Computed values

Calculations on Li4HgP2 (space group Cc) with r²SCAN+rVV10 yield a volumetric mass density of 4.43 g/cm³, a decomposition energy (negative if stable) of 30 meV atom⁻¹ and a cohesive energy (E_coh) of 2.64 eV/atom. With r²SCAN, we obtain for Nb3Mo2TcAl2 (space group C2) a net magnetization of 0.0 μB per atom.